Calculated properties

## ThP (Pm-3m)
DFT-PBEsol results
computed band gap: 0.00 eV
measured: ThP (rocksalt, Fm-3m): band gap 0 eV (metallic, no gap)

## BAlN$_2$, (11$\bar{2}$0) thin film, roughly 9 angstroms thick, using the ordered phase's crystallographic axes, outermost aluminum atoms replaced by indium
DFT-PBEsol results
E$_{vac}$ − E$_{CBM}$: 3.40 eV

## Pt$_2$CoNi$_5$ (Immm)
DFT-PBEsol results
DOS near E$_F$ (about ±0.4 eV): 1.392 states/eV per atom
spin polarization near the Fermi level: -59.91 %
largest local magnetic moment (spin contribution): 1.914 μ_B
mixing energy relative to PtNi$_3$ and PtCo$_3$ in the Cmmm structure: 5.215 meV atom⁻¹

## Li$_2$Mg (Cmcm), neutral point defect V$_{\mathrm{Mg}}$, 36-atom simulation cell
PBE+D3(BJ) results
DOS near E$_F$ (about ±0.4 eV): 0.490 states/eV per atom

## MoSi2-type Ti$_2$Pd(110), film 4.4 angstroms in thickness
DFT-PBE results
workfunction: 4.19 eV

## NiAl(10$\bar{1}$0) (R$\bar{3}$m), film 4.7 angstroms in thickness
DFT-PBE results
surface formation energy: 1.38 J/m²

## CaTlScN$_2$(11$\bar{2}$0) (R3m), film 5.1 angstroms in thickness
rev-vdW-DF2 results
E$_{vac}$ − E$_{CBM}$: 2.86 eV

## CrTe (Fm$\bar{3}$m), point defect Mn$_{\mathrm{Cr}}$, 1 of 16 replaced
MACE-MPA-0 (machine-learned potential) results
ΔE$_{sub}$: -0.21 eV